Simulation summary

Measurements on Mg3P2 (Ia-3) find a formation enthalpy of -464 kJ/mol (298 K). Within r2SCAN meta-GGA, trigonal Mg3P2 (P-3m1, #164) is found to have a formation energy of -0.79 eV/atom.
monoclinic NiP8 (C2/m, #12) was studied in r2SCAN meta-GGA, where its formation energy equals -0.11 eV/atom.